First-principles data

- YHgGa2Al (F222, #22): r2SCAN+D3(BJ)-ATM DOS near E_F (about ±0.4 eV) 0.340 states/eV per atom
- AlIn2Se2S2 (C2/m, #12): GGA-PBEsol DOS near E_F (about ±0.4 eV) 0.214 states/eV per atom, modulus of rigidity (Hill average) 30.32 GPa, E_Hill 76.65 GPa, largest normal-mode wavenumber at the simulation cell's Brillouin-zone center 272.2 cm-1, mixing enthalpy with respect to C2/m In3Se2S2 and C2/m Al3Se2S2 32.25 meV per atom, VRH Poisson's ratio 0.264
- MnFe2Sn3 (Cmmm): AM05 DOS near E_F (about ±0.4 eV) 0.776 states/eV per atom, spin polarization ratio near the Fermi energy -20.48 %, highest spin moment of any atom 2.588 μ_B
- SrZn5 (P6/mmm, #191): optB88-vdW DOS near E_F (about ±0.4 eV) 0.399 states/eV per atom
- chromium diboride (CrB2) (P63/mmc, #194): LDA DOS near E_F (about ±0.4 eV) 0.392 states/eV per atom
- Y4HfZrZn6 (C2/m, #12): optB86b-vdW DOS near E_F (about ±0.4 eV) 0.923 states/eV per atom
- HfCoPt2 (P4/mmm, #123): HSE DOS near E_F (about ±0.4 eV) 0.226 states/eV per atom, spin polarization ratio near the Fermi energy -5.16 %, highest spin moment of any atom 1.797 μ_B
- indium monoantimonide-IV (Cmcm, #63), ε_[100] = -1.2%, uniaxial: GGA-PBEsol DOS near E_F (about ±0.4 eV) 0.373 states/eV per atom, strain-induced change in total energy 1.765 meV per atom, uniaxial stress (tension positive) -1.706 GPa
- Al5B2P2N5 (R3m, #160): LDA DOS near E_F (about ±0.4 eV) 0.104 states/eV per atom
- WVN2 (P-6, #174): r²SCAN DOS near E_F (about ±0.4 eV) 0.486 states/eV per atom
- BaCaSr2Au8 (C2/m, #12): HISS DOS near E_F (about ±0.4 eV) 0.291 states/eV per atom
- LiZn2GaAl (F222): GGA-PBEsol DOS near E_F (about ±0.4 eV) 0.366 states/eV per atom, largest normal-mode wavenumber at the simulation cell's Brillouin-zone center 314.4 cm-1
- Ca4YScS6 (C2/m, #12), at the lattice parameters of Ca4YScSe6: GGA-PBEsol DOS near E_F (about ±0.4 eV) 0.397 states/eV per atom
- ScNbSn (P4/nmm, #129): rev-vdW-DF2 DOS near E_F (about ±0.4 eV) 0.822 states/eV per atom
- Cu10InSn (C2/m, #12), -2.4% biaxial strain in (010), no Poisson relaxation: GGA-PBEsol (remark: doubtful) DOS near E_F (about ±0.4 eV) 0.274 states/eV per atom
- Y8Si5C (I-4, #82), (001) plane strained biaxially by +1.2%: r²SCAN DOS near E_F (about ±0.4 eV) 0.343 states/eV per atom, strain-induced change in total energy 3.660 meV per atom, direction-averaged in-plane stress σ_ip (positive for tension) 2.033 GPa
- ScTiZr6Cu4 (I4mm, #107), (001) plane strained biaxially by -2.4%: GGA-PBEsol DOS near E_F (about ±0.4 eV) 0.746 states/eV per atom, strain-induced change in total energy 7.949 meV per atom, direction-averaged in-plane stress σ_ip (positive for tension) -2.801 GPa
- B2 MgAg: r²SCAN DOS near E_F (about ±0.4 eV) 0.280 states/eV per atom
- ZrSc3Mo6Cr2 (R3m, #160): GGA-PBEsol DOS near E_F (about ±0.4 eV) 0.990 states/eV per atom, modulus of rigidity (Hill average) 56.10 GPa, E_Hill 152.2 GPa, elastic stiffness coefficient c11 267.6 GPa, elastic stiffness coefficient c12 146.4 GPa, elastic stiffness coefficient c13 130.3 GPa
- MoMnIrSi (Imm2, #44): r2SCAN+rVV10 (remark: doubtful) DOS near E_F (about ±0.4 eV) 0.307 states/eV per atom, spin polarization ratio near the Fermi energy 51.34 %, highest spin moment of any atom 3.060 μ_B
- Mo3W (Pm-3n, #223): vdW-DF3-opt1 DOS near E_F (about ±0.4 eV) 0.642 states/eV per atom
- Mg3Pd6Ag2Au (C2/m, #12): SG4 DOS near E_F (about ±0.4 eV) 0.432 states/eV per atom, mixing enthalpy with respect to P4/mmm MgPd2Ag and P4/mmm MgPd2Au -1.154 meV per atom
- La3YSb2Se2 (Pm, #6): r²SCAN DOS near E_F (about ±0.4 eV) 0.432 states/eV per atom, largest normal-mode wavenumber at the simulation cell's Brillouin-zone center 166.4 cm-1, mixing enthalpy with respect to R-3m La2SbSe and R-3m Y2SbSe 9.893 meV per atom
- HfZrMo3Cr (R3m, #160): r²SCAN DOS near E_F (about ±0.4 eV) 0.608 states/eV per atom, largest normal-mode wavenumber at the simulation cell's Brillouin-zone center 332.0 cm-1, mixing enthalpy with respect to R-3m Hf2Mo3Cr and R-3m Zr2Mo3Cr 0.007 meV per atom